Hf₅Si₃N(0001) surface in P6₃/mcm, outermost layer Hf₃Si₃, subsurface Hf₂N and, on the other side, outermost layer Hf₂N, subsurface Hf₃Si₃ | r²SCAN | mean surface excess energy per unit area 2.23 J m-2 | mean surface stress (fxx + fyy)/2 (tension positive) 1.2 N/m